Simulation summary

formula & symmetry & case & method & remark & result \\
\hline
CaAsS3 & P21/c & - & r²SCAN & without LO-TO splitting & highest optical phonon frequency at Γ 451 cm-1 \\
Mn6SrO11 & Cmc21, No. 36 & calculated at 600 K & r2SCAN+U & - & κ_ph 2.3 W m⁻¹ K⁻¹; k_L (no isotope scattering) 2.3 W m⁻¹ K⁻¹; κ_lat (grain size 100 nm) 2.1 W m⁻¹ K⁻¹; thermal diffusivity due to phonons 0.64 mm²/s; C_V/V 3.62 MJ/(m³ K); anharmonic phonon linewidth as a percentage of phonon frequency (weighted by heat capacity) 3.8 \\
RhCoSr2O6 & C2/m, No. 12 & - & r2SCAN+U & - & average self-force constant of Sr 91 N/m; average self-force constant of Co 184 N/m; average self-force constant of Rh 563 N/m; average self-force constant of O 159 N/m \\
AuCu3-type Tl3La & - & - & PBEsol with spin–orbit coupling & - & phonon cutoff energy 15 meV \\
GaBe2CuS4 & I-42m, No. 121 & - & r²SCAN & - & average self-force constant of Cu 84 N/m; average self-force constant of Be 122 N/m; average self-force constant of Ga 200 N/m; average self-force constant of S 183 N/m \\
InBiSe2 & R3m, No. 160 & free holes & HSE06 with spin–orbit coupling & - & S at carrier concentration 1e+18 cm⁻³ and T = 300 K 290 μV K⁻¹; S at carrier concentration 1e+19 cm⁻³ and T = 300 K 130 μV K⁻¹; S at carrier concentration 1e+20 cm⁻³ and T = 300 K 104 μV K⁻¹; S at carrier concentration 1e+21 cm⁻³ and T = 300 K 42 μV K⁻¹ \\
Nb2CP & P63/mmc & - & r²SCAN & - & electron-phonon interaction constant λ_el-ph 0.46; relative contribution of the three lowest phonon branches to λ 25 %; critical temperature for superconductivity 1.4 K; anisotropic T_c 1.5 K; McMillan T_c 1.6 K; Allen-Dynes superconducting critical temperature 1.6 K \\
tavorite lithium iron phosphate hydroxide & - & - & r2SCAN+U & - & largest phonon frequency in the Brillouin zone 3503 cm-1; frequency of the uppermost LO branch as q → 0 3502 cm-1; ⟨ω_ph⟩ 605 cm-1; Debye temperature from the mean phonon frequency 1160 K; largest gap in the vibrational density of states (VDOS) 2304 cm-1; ZPVE 112.4 meV/atom \\
BiPdSbO6 & P312 & - & r²SCAN & - & largest phonon frequency in the Brillouin zone 668 cm-1; frequency of the uppermost LO branch as q → 0 649 cm-1; ⟨ω_ph⟩ 359 cm-1; Debye temperature from the mean phonon frequency 689 K; largest gap in the vibrational density of states (VDOS) 127 cm-1; ZPVE 66.8 meV/atom \\
WHfSrO6 & P-31c, No. 163 & calculated at 600 K & r²SCAN & - & median MFP of heat-carrying phonons 12 nm; median v_g (heat carriers) 2.3 km/s; κ-weighted median phonon relaxation time 4.3 ps \\
In2AuCuTe4 & I-4, No. 82 & - & r2SCAN+rVV10 & - & shortest Cu–Te bond length 2.57 Å; shortest Au–Te bond length 2.72 Å; shortest In–Te bond length 2.81 Å \\
K3VO3S & P21/m & - & r²SCAN & - & one-dimensional rms displacement of K atoms at 298 K 0.147 Å; one-dimensional rms displacement of V atoms at 298 K 0.109 Å; one-dimensional rms displacement of O atoms at 298 K 0.152 Å; one-dimensional rms displacement of S atoms at 298 K 0.139 Å \\
Ca3LiSbO6 & R-3c, No. 167 & free holes & r2SCAN with spin–orbit coupling & - & S at carrier concentration 1e+18 cm⁻³ and T = 600 K 834 μV K⁻¹; S at carrier concentration 1e+19 cm⁻³ and T = 600 K 636 μV K⁻¹; S at carrier concentration 1e+20 cm⁻³ and T = 600 K 437 μV K⁻¹; S at carrier concentration 1e+21 cm⁻³ and T = 600 K 241 μV K⁻¹ \\
SnAuNb2 & I4/mmm, No. 139 & - & r²SCAN & - & T_c assuming an effective Coulomb repulsion μ* of 0.10 0.00 K; T_c assuming an effective Coulomb repulsion μ* of 0.16 0.00 K \\
melilite-type Be2Dy2GeO7 & - & - & r²SCAN & - & n_o 1.897; refractive index for polarisation parallel to the c-axis 1.856 \\
AlZn2O2N & Cmc21, No. 36 & - & r²SCAN & - & shortest Al–O bond length 1.81 Å; shortest Al–N bond length 1.84 Å; shortest Zn–N bond length 1.95 Å \\
Sn2Mg6Ge & Immm, No. 71 & calculated at 600 K & r²SCAN & - & κ_ph 2.7 W m⁻¹ K⁻¹; k_L (no isotope scattering) 2.7 W m⁻¹ K⁻¹; κ_lat (grain size 100 nm) 2.1 W m⁻¹ K⁻¹; thermal diffusivity due to phonons 1.6 mm²/s; C_V/V 1.68 MJ/(m³ K); anharmonic phonon linewidth as a percentage of phonon frequency (weighted by heat capacity) 3.1 \\
lithium yttrium borohydride & P-42m, No. 111 & - & r2SCAN+rVV10 and r2SCAN & - & α_e 4.11; polaronic binding energy of a conduction electron 226 meV; electron effective mass including polaronic renormalisation 7.9 m_0; mean polar LO phonon energy 52 meV \\
GaGeSe & R-3m & - & r2SCAN with spin–orbit coupling & The undoped crystal's own electrons and holes change the coefficient by 10 μV/K or more up to 10¹⁸ per cm³ at 900 K, and the second set's often at heavier doping and lower temperature too. Those values hang on the gap, and on giving electrons and holes the same relaxation time. r2SCAN usually makes a gap too narrow. HSE06 gives these bands a gap of 0.98 eV & intrinsic carrier concentration at 600 K 2.1e+16 per cm³; intrinsic carrier concentration at 900 K 3.7e+17 per cm³ \\
Janus SnSeS & - & free holes & HSE06 with spin–orbit coupling & - & largest ratio of power factor to scattering time at 300 K 12 ×10¹⁰ W/(m K² s); largest ratio of power factor to scattering time at 600 K 32 ×10¹⁰ W/(m K² s); largest ratio of power factor to scattering time at 900 K 59 ×10¹⁰ W/(m K² s) \\
SnAg4P10 & R3m, No. 160 & free holes & r2SCAN with spin–orbit coupling & The undoped crystal's own electrons and holes change the coefficient by 10 μV/K or more up to 10²⁰ per cm³ at 300 K, up to 10²⁰ at 600 K and up to 10²⁰ at 900 K, and the second set's often at heavier doping and lower temperature too. Those values, of which some even have their sign reversed, hang on the overlap, and on giving electrons and holes the same relaxation time. r2SCAN can close a real gap. HSE06 gives these bands no gap & S at carrier concentration 1e+18 cm⁻³ and T = 300 K 4 μV K⁻¹; S at carrier concentration 1e+19 cm⁻³ and T = 300 K 6 μV K⁻¹; S at carrier concentration 1e+20 cm⁻³ and T = 300 K 19 μV K⁻¹; S at carrier concentration 1e+21 cm⁻³ and T = 300 K 25 μV K⁻¹ \\
GeSi7O16 & P3121, No. 152 & - & r²SCAN & - & phonon free energy at 50 K 102 meV/atom; phonon free energy at 100 K 101 meV/atom; phonon free energy at 200 K 94 meV/atom; phonon free energy at 298 K 82 meV/atom; phonon free energy at 600 K 16 meV/atom; phonon free energy at 1000 K -121 meV/atom \\
CaB3O6H & Pna21, No. 33 & - & r²SCAN & signs depend on the cell's orientation & second-order nonlinear coefficient d32 -0.86 pm/V; second-order nonlinear coefficient d33 0.69 pm/V; second-order nonlinear coefficient d31 0.41 pm/V \\
CaYPt2 & P4/mmm & - & PBEsol with spin–orbit coupling & - & (1/ρ)(dρ/dT) at 300 K 0.34 % per K; ρ(77 K) 1.8 uOhm cm; lowest 8 nm nanowire resistivity among the three axes at 300 K 14 uOhm cm; current-weighted carrier mean free path ℓ (300 K) 15 nm; Drude lifetime τ_D at T = 300 K 17 fs; electronic thermal conductivity κ_e at 300 K estimated using the Wiedemann-Franz law 87 W m⁻¹ K⁻¹ \\